Computed values

DFT (r2SCAN) predicts that RuTi3O8 (Immm, no. 71) has a D_calc of 4.91 g/cc, a decomposition energy ΔEd (compound minus competing phases) of 46 meV/atom, an E_coh of 6.34 eV per atom and a density of states at the Fermi level of 0.05 per eV per atom.
DFT (r2SCAN) gives MoPt (Pmma) an elastic shear modulus of 150 GPa and a Young's modulus E of 385 GPa.
DFT (r2SCAN) predicts that RuZn3 (I4/mmm) has a net magnetic moment μ of 0.00 μB/atom.
r2SCAN+rVV10 gives the (110) surface of TaV3C2 (Imma) a work function of 4.65 eV.
DFT (r2SCAN) gives Al7Mg6 (R-3m, no. 166) (face: (0 0 1), rich: Al) a surface energy of the most stable (001) termination in the Al-rich limit of 0.60 J m-2 and a (001) work function (most stable termination, Al-rich limit) of 3.75 eV.
DFT (r2SCAN) gives Hf32BC16N15 (R-3m, no. 166) (NM calculation) a cell volume per atom of 12.1 Å³/atom.
DFT (r2SCAN) predicts that ZnMg4Sr (Pmma, no. 51) has an elastic shear modulus of 18 GPa and a Young's modulus E of 46 GPa.
r2SCAN0 gives orthorhombic perovskite ScYO3 a calculated Eg (direct) of 7.54 eV, a D_calc of 4.99 g/cc and a decomposition energy ΔEd (compound minus competing phases) of 15 meV/atom. When ScYO3 (Pnma) is measured, the density is 4.931 g/cm³ (perovskite, from unit-cell volume).
DFT (r2SCAN) predicts that the (211) surface of L12 LaSn3 (Pm-3m) has a work function of 3.71 eV.
r2SCAN+U+rVV10 gives NiGeO3 (R-3) a site magnetic moment (max.) of 1.69 μB, a saturation magnetization of 0.00 T and a magnetic energy difference ΔE = E_other − EFM (lowest-energy other order) of -2.6 meV per magnetic atom.
DFT (r2SCAN) gives RbC4O3N2H4I (P21/c, no. 14) a bulk modulus B of 10 GPa.
DFT (r2SCAN) gives MgLa2O2Se2 (P42/nmc, no. 137) a bulk modulus B of 69 GPa.
r2SCAN+rVV10 gives AlCo4Fe (C2/m, no. 12) a bulk modulus B of 185 GPa.
DFT (r2SCAN) predicts that Ga16Pd7Zr6 (Fm-3m, no. 225) has a D_calc of 8.28 g/cc, a decomposition energy ΔEd (compound minus competing phases) of 47 meV/atom, an E_coh of 4.36 eV per atom and a density of states at the Fermi level of 0.22 per eV per atom.
r2SCAN+rVV10 gives ZrSc3O (Cm, no. 8) an E_form of -1.28 eV per atom.
DFT (r2SCAN) gives olivine-type ZnLu2S4 a cell volume per atom of 22.7 Å³/atom.